Computed values

| formula | case | theory | remark | WF of the uncoated surface [eV] |
|---|---|---|---|---|
| bare Cu(111) | ordered monolayer of the thiol C6H6S (R-SH → RS* + ½ H2, R = phenyl), 3.64 molecules per nm², 1 per cell | rev-vdW-DF2 | not checked against measurements | 5.07 |
| adsorbate-free Mo(110) surface | ordered monolayer of the carboxylic acid C7H6O2 (R-COOH → RCOO* + ½ H2, R = phenyl), coverage 4.09 molecules nm⁻², 2 per surface cell | r2SCAN+rVV10 on rev-vdW-DF2 geometries | not checked against measurements | 4.77 |